Simulation summary

One impact of a neutral 25 eV He atom on bare W(100) (incident along the normal, on a line that passes 1.29 Å from W at the top and 1.64 Å from W at the top, slab at 0 K, at the moment of the greatest force on the projectile) was studied in r2SCAN molecular dynamics (remark: one trajectory, not a mean), where its force F exerted on the projectile equals 59.3 eV/Å, its distance between the projectile and the nearest W atom equals 1.10 Å, its instantaneous penetration depth of the projectile from the topmost host atom (negative above it) equals 2.43 Å and its kinetic energy (KE) of the impinging particle equals 4.70 eV.